interface-adjacent O vacancy in the SiO₂/4H-SiC(112̄0) heterostructure, 5.0 Å into the amorphous SiO2 from interface 1, total charge 0, reaction: Si-Si + H2 → Si-H + H-Si; r2SCAN + transition-state theory with a kT/h prefactor (remark: one path at one site in one model; not checked against measurements); log₁₀ of the forward reaction rate (s⁻¹) including zero-point energy at 125 °C: -11.4; log₁₀ of the forward reaction rate (s⁻¹) including zero-point energy at 400 °C: -1.3; log10(k_reverse [s⁻¹]) at 125 °C, incl. ZPE: -23.4; log10(k_reverse [s⁻¹]) at 400 °C, incl. ZPE: -8.3
a regular Si-O bond near the interface of HfO2/nitrided SiO2 on Si(001), 1.4 Å into the amorphous SiO2 from interface 2, the first interface of SiO2 with HfO2, total charge 0, reaction: Si-O + H2O → Si-OH + H-O; HISS + transition-state theory with a kT/h prefactor (remark: one path at one site in one model; the reactants have a lower arrangement; not checked against measurements); log₁₀ of the forward reaction rate (s⁻¹) including zero-point energy at 125 °C: -0.4; log₁₀ of the forward reaction rate (s⁻¹) including zero-point energy at 400 °C: 5.3
a Si dangling bond (backed by three Si) near the interface of SiO2 on Si(001) (model 3), 0.8 Å into the Si from interface 2, total charge 0, reaction: Si• + HF → Si-F + H; HSE06 + transition-state theory with a kT/h prefactor (remark: one path at one site in one model; the released atom ends up bonded, not free; not checked against measurements); log₁₀ of the forward reaction rate (s⁻¹) including zero-point energy at 125 °C: 1.3; log₁₀ of the forward reaction rate (s⁻¹) including zero-point energy at 400 °C: 6.3
Si₂=N• dangling bond at the interface of nitrided SiO₂ with Si₀.₇₅Ge₀.₂₅(110) pseudomorphically strained to Si, 0.3 Å into the amorphous SiO2 from interface 2, total charge 0, reaction: N-H → bare N + H on a nearby anion; HSE06 + transition-state theory with a kT/h prefactor (remark: one path at one site in one model; not checked against measurements); log₁₀ of the forward reaction rate (s⁻¹) including zero-point energy at 125 °C: -15.2; log₁₀ of the forward reaction rate (s⁻¹) including zero-point energy at 400 °C: -3.5
Ge dangling bond backed by two Si and one Ge near the interface of SiO₂ on relaxed Si₀.₅Ge₀.₅(001), 0.9 Å into the Si0.5Ge0.5 from interface 1, total charge -1, reaction: Ge-H + H in a bond of the channel → bare Ge + H2; HSE06 + transition-state theory with a kT/h prefactor (remark: one path at one site in one model; the bonds that change differ from those named; this method missed its lab check); log₁₀ of the forward reaction rate (s⁻¹) including zero-point energy at 125 °C: 7.9; log₁₀ of the forward reaction rate (s⁻¹) including zero-point energy at 400 °C: 10.2; log10(k_reverse [s⁻¹]) at 125 °C, incl. ZPE: 9.5; log10(k_reverse [s⁻¹]) at 400 °C, incl. ZPE: 11.1